CN₄V₂W₃ [P3m1], neutral tungsten-site vacancy (v_W) (site 3 of 3), 40-atom supercell, referenced to the pure elements by BEEF-vdW (remark: doubtful: it includes the strain energy of another functional's geometry) -> formation energy -1.85 eV
(100) Ir₂La₂Ni surface [Immm], d_slab = 8.5 Å by r²SCAN+rVV10 -> specific surface energy 1.55 J/m²
Ga₂IrLa₅ [Pbam] by DFT (PBEsol) -> bulk modulus 49 GPa
ordered Hf₀.₅Ti₀.₅NiCuIn [P4̄m2] by DFT-LDA -> density of states N(E) averaged over approximately E_F ± 0.4 eV 0.489 states/eV per atom
(100) Ba₂S₂Se₂Ta surface [I4/mmm], d_slab = 7.2 Å by HSEsol (remark: doubtful: it includes the strain energy of another functional's geometry) -> specific surface energy 0.62 J/m²
Pd₅Zn [P6̄2m] by r2SCAN meta-GGA -> density of states N(E) averaged over approximately E_F ± 0.2 eV 1.324 states/eV per atom
LuS₄Te₂Y₃ [C2] by r2SCAN meta-GGA -> orientationally averaged effective hole mass (harmonic average) 0.381 mₑ, Hill-averaged shear modulus G_H 25.76 GPa, VRH Young's modulus 66.16 GPa, energy relative to the composition-weighted average of Lu₂S₂Te and Y₂S₂Te in their Immm forms 1.330 meV atom⁻¹, polycrystalline Poisson's ratio ν (Hill average) 0.284, longitudinal sound speed in the polycrystalline material 4.308 km s⁻¹
Mn4FePtNi4 [P4mm], (110) surface, 4.1 Å film by r2SCAN meta-GGA -> specific surface energy 1.93 J/m²
As₂CrMo [Pmc2₁] by DFT-LDA (remark: doubtful: it includes the strain energy of another functional's geometry) -> heat of formation -0.22 eV atom⁻¹
(100) CoMnZn₂ surface [I4/mmm], d_slab = 5.5 Å by r2SCAN meta-GGA -> specific surface energy 1.67 J/m²
Pd₃Pt₁₂V [P4/mmm] by DFT (PBEsol) -> bulk modulus 272 GPa
PdPt₃Si₈ [C2/m] by HISS -> energy relative to the composition-weighted average of PtSi₂ and PdSi₂ in their Pnnm forms 1.926 meV atom⁻¹
CdSe₂Sn [P1̄], neutral tin-site vacancy (V_Sn) (site 1 of 2), 24-atom supercell, referenced to the pure elements by HSE06 hybrid DFT (remark: doubtful: it includes the strain energy of another functional's geometry) -> formation energy 0.51 eV
FrRb2Br3 [P-3m1], (10-10) surface, 17.1 Å film by SG4 (remark: doubtful: it includes the strain energy of another functional's geometry) -> specific surface energy 0.24 J/m²
cubic Laves phase Co₂Ti, platinum at the cobalt position (Pt_Co), substitution level 1/16 by AM05 (remark: doubtful: it includes the strain energy of another functional's geometry) -> substitution energy -0.32 eV
Ba4Sr3Ca2 [C2/m], (010) surface, 6.7 Å film by vdW-DF3-opt2 -> density of states N(E) averaged over approximately E_F ± 0.2 eV 1.479 states/eV per atom
Cu₃InO₆ [Cmmm] by r2SCAN meta-GGA -> length of lattice vector a 6.862 angstrom, cell parameter along the b axis 9.666 angstrom, lattice parameter c 3.137 angstrom
KLi₂SbSe₄ [I4̄2m], bromine at the selenium position (Br_Se), substitution level 1/16 by PET-OMat-S (machine-learned potential) -> substitution energy -0.51 eV
AgAuCl4, neutral Cl-on-Au antisite in a sheet, 36-atom cell by HISS -> electron affinity 5.36 eV
(100) GaIn₂Te₃ surface [C2/m], d_slab = 19.2 Å by DFT (PBEsol) -> calculated E_gap 0.00 eV
F₆HgNa₃ [R3], neutral sodium-site vacancy (V_Na) (site 2 of 3), 30-atom supercell by r2SCAN meta-GGA -> average outward displacement of the defect's nearest neighbors 0.135 angstrom, max. displacement of host atoms 0.235 angstrom
MnNb₂Pd₉ [P4/mmm], neutral manganese-on-palladium antisite (Mn_Pd) (site 3 of 4), 24-atom supercell by r2SCAN meta-GGA -> average outward displacement of the defect's nearest neighbors -0.001 angstrom, max. displacement of host atoms 0.018 angstrom
Ag6Ga4Al2Se9S3 [P1] by r2SCAN meta-GGA -> effective mass of electrons 0.15 mₑ
HMnOCl [Cmc21], neutral Mn vacancy, 32-atom cell by DFT (PBEsol) -> calculated maximum gap around the Fermi energy 0.416 eV, calculated E_gap (HOMO-LUMO) 0.000 eV